Calculated properties

With HSE06 on r²SCAN geometries, we obtain for an O atom (bonded to 2 In and 1 Zn at 1.90 to 2.10 Å) in a-InGaZnO4 (cooling rate 270 K/ps) (defect-free, quenched sample 5) (remark: such values missed their lab check; a learned potential made the glass; the sign means little, as η is near 1) a ¹⁷O QCC (C_Q) of 5.99 MHz.